Simulation summary

- YC (space group C2/m), neutral H interstitial, 24-atom cell: DFT-PBEsol density of states within about 0.4 eV of the Fermi level 0.473 states/eV per atom
- Mo5Ge3C (space group #193): DFT (LDA) density of states within about 0.4 eV of the Fermi level 0.729 states/eV per atom
- PtLa4SeS2 (space group #10), point defect Te_Se, 1 in 4: mBEEF density of states within about 0.4 eV of the Fermi level 0.698 states/eV per atom
- RuIrCu2Al8 (space group C222), neutral Cu vacancy (next to 8 Al and 2 Ru), 36-atom cell: DFT-PBEsol density of states within about 0.4 eV of the Fermi level 0.387 states/eV per atom